Simulation summary

1. EuCu4P3 (P4/mmm): r2SCAN meta-GGA free-carrier plasma energy without interband screening 3.74 eV, minimum principal-axis bare plasma energy ħω_p,min 3.64 eV, lowest plasmon energy ħω_pl 17.19 eV, solar absorptance α<sub>s</sub> (opaque) 55 %, fraction of daylight transmitted by a 10-nm-thick film 41 %, width of the hyperbolic region 0.00 eV